Within HSE, Na2ZnSiTe4 (space group I-4) (remark: doubtful: it relaxed to a cell whose proportions differ from the given one's by over 8%) is found to have a theoretical energy band gap of 2.6 eV. Within r²SCAN, NiAg2Cu2Ir2 (space group P1) (Cm-ordered, unlike-pair fraction 46%) is found to have an atomic volume of 14 Å3/atom. Within GGA-PBEsol, YFeB (space group P4/nmm) (+2% biaxial strain in the (001) plane) is found to have an atomic volume of 16 Å3/atom. AgHg2GaTe4 (space group I-4) was studied in GGA-PBEsol, where its stiffness matrix element C44 equals 22.16 GPa, its Voigt-Reuss-Hill Poisson ratio ν_VRH equals 0.345, its polycrystalline P-wave velocity equals 3.069 km/s, its speed of sound (shear waves, polycrystal) equals 1.492 km/s and its Debye temperature Θ_D from the average sound velocity equals 157.0 K. Within rSCAN, Li4HF3 (space group Pm-3m) (uniaxial [111] strain of +1.5%, laterally clamped) is found to have a direction-averaged hole mass m_h (harmonic mean) of 2.164 m_0. Within LDA, Ti5Pt4Au (space group P4/mmm) (remark: doubtful: it includes the strain energy of another functional's geometry) is found to have a formation energy from the elements of -0.8 eV/atom. Within GGA-PBEsol, CoAuSn (space group I4/mmm) is found to have a D(E) averaged from about 0.2 eV below to about 0.2 eV above E_F of 0.837 states/eV per atom. Sc2NiGa2 (space group Amm2) was studied in AM05, where its D(E) averaged from about 0.2 eV below to about 0.2 eV above E_F equals 0.671 states/eV per atom. CIN (space group R3m) was studied in SevenNet-0+D3(BJ) (machine-learned potential), where its bulk modulus B_0 equals 14 GPa. MnFeCoNi (space group I-4m2) (at a pressure of 3 GPa) was studied in LDA, where its atomic volume equals 10 Å3/atom. CaBiF6 (space group C2/m) was studied in r²SCAN+D3(BJ) (remark: doubtful), where its b-axis lattice constant equals 8.160 Å. BaSr2MgAs2O (space group I4mm) (on the lattice of BaSr2MgSb2O) was studied in HSE, where its average distance from each atom to its closest neighbor equals 2.682 Å and its mean first-shell distance ⟨R⟩ for the As site equals 3.528 Å. MnFe6Co (space group P4/mmm) was studied in SevenNet-l3i5 (machine-learned potential), where its stiffness matrix element C44 equals 112.3 GPa, its Voigt-Reuss-Hill Poisson ratio ν_VRH equals 0.293, its polycrystalline P-wave velocity equals 5.036 km/s, its speed of sound (shear waves, polycrystal) equals 2.726 km/s and its Debye temperature Θ_D from the average sound velocity equals 401.9 K. K2Ag3Br5 (space group C2/m) was studied in DD-r²SCANH, where its theoretical min. direct gap equals 4.376 eV. Within r²SCAN, SnSb3 (space group R-3m) (uniaxial [11-20] strain of +2%, laterally clamped) is found to have a D(E) averaged from about 0.2 eV below to about 0.2 eV above E_F of 0.294 states/eV per atom, an E_strained − E_unstrained of 3.048 meV atom⁻¹ and a longitudinal stress in uniaxial tension (+) or compression (−) of 1.585 GPa. Within SevenNet-l3i5 (machine-learned potential), SrAg2IrF8 (space group P2/m) (remark: doubtful: it relaxed to a cell whose proportions differ from the given one's by over 8%) is found to have a formation energy from the elements of -2.0 eV/atom.